DFT results

Q: What does LAK on r²SCAN geometries give for a Ga atom (bonded to 4 O; 3.81 Å from the defect) at interstitial H (charge -1; as H on metal; nearest metals Ga at 1.6 Å, Ga at 3.3 Å, Zn at 3.5 Å, Zn at 3.5 Å and Ga at 3.6 Å) in InGaZnO4 (amorphous, low density, 4.75 g/cm³) (remark: such values missed their lab check; a learned potential made the glass; usually not the lowest form at this charge; includes a lasting rearrangement of the glass)?
A: The C_Q (e²qQ/h) of ⁷¹Ga is -17.1 MHz.